DFT results

When the Cu-Ga-Al compound Cu5GaAl2 (space group I4/mmm, No. 139) is calculated with r2SCAN meta-GGA, the abs. cross section per particle volume (small sphere in water, 400–700 nm) is 14 μm²/μm³ and the abs. cross section per particle volume (small sphere in water, 700–1350 nm) is 4.9 μm²/μm³.

We ran r2SCAN meta-GGA on Mn2N (dimanganese nitride) (space group P42/mnm, No. 136) and found that its abs. cross section per particle volume (small sphere in water, 400–700 nm) is 16 μm²/μm³ and its abs. cross section per particle volume (small sphere in water, 700–1350 nm) is 4.5 μm²/μm³.

We ran r2SCAN meta-GGA on the Fe-Ni-Rh compound Fe4NiRh5 (space group P4/mmm, No. 123) and found that its abs. cross section per particle volume (small sphere in water, 400–700 nm) is 9.4 μm²/μm³ and its abs. cross section per particle volume (small sphere in water, 700–1350 nm) is 4.2 μm²/μm³.

We ran r2SCAN meta-GGA on iridium zinc germanide (Ir2ZnGe) (space group P4/mmm, No. 123) and found that its abs. cross section per particle volume (small sphere in water, 400–700 nm) is 13 μm²/μm³ and its abs. cross section per particle volume (small sphere in water, 700–1350 nm) is 5.7 μm²/μm³.

When the Fe-Co-Pt compound FeCo2Pt (space group I-4m2, No. 119) is calculated with r2SCAN meta-GGA, the abs. cross section per particle volume (small sphere in water, 400–700 nm) is 12 μm²/μm³ and the abs. cross section per particle volume (small sphere in water, 700–1350 nm) is 4.6 μm²/μm³.

When Pd9Ag2Sn (space group P4/mmm) is calculated with r2SCAN meta-GGA, the abs. cross section per particle volume (small sphere in water, 400–700 nm) is 20 μm²/μm³ and the abs. cross section per particle volume (small sphere in water, 700–1350 nm) is 4.1 μm²/μm³.

When magnesium rhodium aluminum silicide (Mg4Rh2AlSi) (space group P-6m2, No. 187) is calculated with r2SCAN meta-GGA, the abs. cross section per particle volume (small sphere in water, 400–700 nm) is 17 μm²/μm³ and the abs. cross section per particle volume (small sphere in water, 700–1350 nm) is 4.7 μm²/μm³.

We ran r2SCAN+rVV10 on Ag2HgGeTe2Se2 (space group Fmm2, No. 42) and found that its abs. cross section per particle volume (small sphere in water, 400–700 nm) is 9.9 μm²/μm³ and its abs. cross section per particle volume (small sphere in water, 700–1350 nm) is 3.6 μm²/μm³.

We ran r2SCAN meta-GGA on neodymium platinum antimonide (Nd3Pt7Sb4) (space group C2/m, No. 12) and found that its abs. cross section per particle volume (small sphere in water, 400–700 nm) is 13 μm²/μm³ and its abs. cross section per particle volume (small sphere in water, 700–1350 nm) is 5.8 μm²/μm³.

When the La-Pt-Sn compound LaPt4Sn12 (space group Im-3, No. 204) is calculated with r2SCAN meta-GGA, the abs. cross section per particle volume (small sphere in water, 400–700 nm) is 12 μm²/μm³ and the abs. cross section per particle volume (small sphere in water, 700–1350 nm) is 5.3 μm²/μm³.

When the Sc-Ru-Cu compound Sc8RuCu2 (space group C2/m, No. 12) is calculated with r2SCAN meta-GGA, the abs. cross section per particle volume (small sphere in water, 400–700 nm) is 16 μm²/μm³ and the abs. cross section per particle volume (small sphere in water, 700–1350 nm) is 5.2 μm²/μm³.

When Sc2HfZn6 (space group P6/mmm) is calculated with r2SCAN meta-GGA, the abs. cross section per particle volume (small sphere in water, 400–700 nm) is 22 μm²/μm³ and the abs. cross section per particle volume (small sphere in water, 700–1350 nm) is 6.2 μm²/μm³.

When Y6SnP2Se3 (space group C2/m, No. 12) is calculated with r2SCAN meta-GGA, the abs. cross section per particle volume (small sphere in water, 400–700 nm) is 15 μm²/μm³ and the abs. cross section per particle volume (small sphere in water, 700–1350 nm) is 14 μm²/μm³.

When the Au-Pb-Bi compound Au2PbBi (space group Amm2, No. 38) is calculated with r2SCAN meta-GGA, the abs. cross section per particle volume (small sphere in water, 400–700 nm) is 13 μm²/μm³ and the abs. cross section per particle volume (small sphere in water, 700–1350 nm) is 2.9 μm²/μm³.

When calcium palladium gold phosphide (Ca2PdAuP2) (space group P-6m2, No. 187) is calculated with r2SCAN meta-GGA, the abs. cross section per particle volume (small sphere in water, 400–700 nm) is 18 μm²/μm³ and the abs. cross section per particle volume (small sphere in water, 700–1350 nm) is 9.8 μm²/μm³.

We ran r2SCAN meta-GGA on MgPdAl (space group Pnma) and found that its abs. cross section per particle volume (small sphere in water, 400–700 nm) is 24 μm²/μm³ and its abs. cross section per particle volume (small sphere in water, 700–1350 nm) is 3.5 μm²/μm³.

When scandium platinum silicide (Sc3Pt2Si3) (space group Cmcm, No. 63) is calculated with r2SCAN meta-GGA, the abs. cross section per particle volume (small sphere in water, 400–700 nm) is 15 μm²/μm³ and the abs. cross section per particle volume (small sphere in water, 700–1350 nm) is 5.6 μm²/μm³.

When BaPd2SnP (space group P4/nmm) is calculated with r2SCAN meta-GGA, the abs. cross section per particle volume (small sphere in water, 400–700 nm) is 29 μm²/μm³ and the abs. cross section per particle volume (small sphere in water, 700–1350 nm) is 6.8 μm²/μm³.

When the La-Y-Ru compound La2YRu (space group Cmcm, No. 63) is calculated with r2SCAN meta-GGA, the abs. cross section per particle volume (small sphere in water, 400–700 nm) is 14 μm²/μm³ and the abs. cross section per particle volume (small sphere in water, 700–1350 nm) is 5.1 μm²/μm³.

When the Ca-Y-Ag-Al compound CaYAgAl (space group F-43m, No. 216) is calculated with r2SCAN meta-GGA, the abs. cross section per particle volume (small sphere in water, 400–700 nm) is 21 μm²/μm³ and the abs. cross section per particle volume (small sphere in water, 700–1350 nm) is 10 μm²/μm³.

When Ti2Mn2Fe2GeSi (space group P-4m2) is calculated with r2SCAN meta-GGA, the abs. cross section per particle volume (small sphere in water, 400–700 nm) is 12 μm²/μm³ and the abs. cross section per particle volume (small sphere in water, 700–1350 nm) is 4.4 μm²/μm³.

We ran r2SCAN meta-GGA on nickel zinc phosphide (Ni10ZnP3) (space group P-3m1, No. 164) and found that its abs. cross section per particle volume (small sphere in water, 400–700 nm) is 19 μm²/μm³ and its abs. cross section per particle volume (small sphere in water, 700–1350 nm) is 4.5 μm²/μm³.

When CrMn6P4 (space group P-6m2) is calculated with r2SCAN meta-GGA, the abs. cross section per particle volume (small sphere in water, 400–700 nm) is 14 μm²/μm³ and the abs. cross section per particle volume (small sphere in water, 700–1350 nm) is 4.8 μm²/μm³.

When the Ti-Ir-Zn compound Ti2IrZn (space group P4/mmm, No. 123) is calculated with r2SCAN meta-GGA, the abs. cross section per particle volume (small sphere in water, 400–700 nm) is 15 μm²/μm³ and the abs. cross section per particle volume (small sphere in water, 700–1350 nm) is 4.0 μm²/μm³.